First-principles data

formula	space group	case	method	heat of solution of Cu [eV]	heat of solution of Cu at saturation [eV]	change of volume by one atom of Cu [Å³]	excess of the heat at saturation over that from the element [eV]
FeCoB8	Pmn21	dilute Cu solute	r2SCAN	1.54	1.54	6.2	0.00
Mo1 Os1 Si1	Pnma	dilute-limit Cu incorporation	r2SCAN	0.35	0.35	-3.1	0.00
B4 Ti3	Immm	dilute-limit Cu incorporation	r2SCAN	1.95	2.07	9.0	0.12
C2 Mg1 N2 Zr3	R-3m	dilute-limit Cu incorporation	r2SCAN	2.12	2.25	6.3	0.14
beta-niobium subcarbide	-	dilute-limit Cu incorporation	r2SCAN	2.68	2.68	-3.7	0.00
ordered HfTa$_{0.5}$Nb$_{0.5}$C$_{2}$	P2/m	dilute-limit Cu incorporation	r2SCAN	3.11	3.11	8.8	0.00
Ti2NbWC4	P63/mmc	dilute Cu solute	r2SCAN	2.89	2.89	8.4	0.00
Ga2 Hf5 Os6	I4/mmm	dilute-limit Cu incorporation	r2SCAN	0.95	0.95	-2.0	0.00